At the DFT-r2SCAN level, Mo₃FeCoNiSr₄Ba₂O₁₈ [P3, trigonal] shows a computed energy band gap of 0.0 eV.
According to DFT-r2SCAN, Sn₂ZrO₆ [Pbcn, orthorhombic] has a bulk modulus of 189 GPa.